DFT results

When the HfNb$_2$P (010) surface [Cmcm] (slab thickness = 4.9 Å) is calculated with HSE06 (remark: doubtful: it includes the strain energy of another functional's geometry), the γ$_{surf}$ is 2.41 J m⁻².